First-principles data

Ga on Zn's site in MgZn7Se8 (space group F-43m) (an ordered alloy, on the 24g site with 4 Se neighbours at a mean 2.46 Å) was studied in DD-RSH-CAM, where its nearest-neighbour Ga–Se distance, charge state +1 equals 2.41 angstrom, its magnitude of the Ga displacement from its lattice site for defect charge +1 equals 0.00 angstrom, its nearest-neighbour Ga–Se distance, charge state -1 equals 2.59 angstrom and its magnitude of the Ga displacement from its lattice site for defect charge -1 equals 1.56 angstrom.